DFT results

With r2SCAN, we obtain for Co2 Fe1 Ni4 Pt1 (Pmmm) a v_L (polycrystal) of 5.489 km/s, a v_t (polycrystal) of 2.821 km/s and an elastic-constant Debye temperature T_D of 417.3 K.

Calculations on Fe1 Mg4 Ni4 Ru3 Ta4 (P-43m) with PET-OMat-S (machine-learned potential) yield a v_L (polycrystal) of 4.913 km/s, a v_t (polycrystal) of 2.368 km/s and an elastic-constant Debye temperature T_D of 324.4 K.

With PBEsol, we obtain for F6 Tl1 U1 (R-3) (remark: doubtful) a v_L (polycrystal) of 1.836 km/s, a v_t (polycrystal) of 1.004 km/s and an elastic-constant Debye temperature T_D of 127.9 K.

Calculations on Ta1 Zn7 (Fm-3m) with PET-OMAD-S (machine-learned potential) yield a v_L (polycrystal) of 4.238 km/s, a v_t (polycrystal) of 2.092 km/s and an elastic-constant Debye temperature T_D of 286.7 K.

Calculations on Ga1 N2 Ti7 (Fm-3m) with MACE-MPA-0 (machine-learned potential) yield a v_L (polycrystal) of 7.028 km/s, a v_t (polycrystal) of 3.923 km/s and an elastic-constant Debye temperature T_D of 537.3 K.

With HSE06, we obtain for L12-ordered AgCu3 (on the lattice of PdCu3) a v_L (polycrystal) of 4.737 km/s, a v_t (polycrystal) of 2.284 km/s and an elastic-constant Debye temperature T_D of 326.7 K.

With MACE-MPA-0 (machine-learned potential), we obtain for Cs2 I6 Ru1 (Fm-3m) a v_L (polycrystal) of 1.584 km/s, a v_t (polycrystal) of 0.797 km/s and an elastic-constant Debye temperature T_D of 75.15 K.

With PET-OMat-S (machine-learned potential), we obtain for RbVBr6 (F-43m) a v_L (polycrystal) of 1.464 km/s, a v_t (polycrystal) of 0.655 km/s and an elastic-constant Debye temperature T_D of 65.71 K.